Computed values

| compound | space group | theory | mean atomic volume [Å3/atom] |
|---|---|---|---|
| YPaRh2 | Fm-3m | r²SCAN | 20.2 |